{"compound": "RbAlSi2Te6", "space_group": "P1", "method": "r2SCAN+rVV10", "static k value": 9.6}
{"compound": "LiSbS2", "space_group": "C2/c, no. 15", "method": "r2SCAN+rVV10", "static k value": 62.8}
{"compound": "KPb3SbTe5", "space_group": "R3m, no. 160", "method": "r2SCAN+rVV10", "static k value": 78.0}
{"compound": "Al(N3)Cl2", "space_group": "C2/m, no. 12", "method": "r2SCAN+rVV10", "static k value": 6.3}
{"compound": "potassium gold telluride (KAuTe)", "space_group": "Cmcm, no. 63", "method": "r2SCAN+rVV10", "static k value": 8.2}
{"compound": "InSbF6", "space_group": "R-3, no. 148", "method": "r2SCAN", "static k value": 10.9}
{"compound": "strontium lutetium copper telluride (SrLuCuTe3)", "space_group": "Cmcm, no. 63", "method": "r2SCAN", "static k value": 16.8}
{"compound": "B2TeO6", "space_group": "P21/c, no. 14", "method": "r2SCAN", "static k value": 6.3}
{"compound": "sodium niobium molybdenum oxide (NaNbMoO6)", "space_group": "R3, no. 146", "method": "r2SCAN", "static k value": 28.3}
{"compound": "dolomite-type CaSn(BO3)2", "method": "r2SCAN+rVV10", "static k value": 8.5}
{"compound": "HgAsO3", "space_group": "P-31m, no. 162", "method": "r2SCAN+rVV10", "static k value": 11.3}
{"compound": "potassium hexafluorosilicate", "space_group": "P-3m1, no. 164", "method": "r2SCAN", "static k value": 6.0}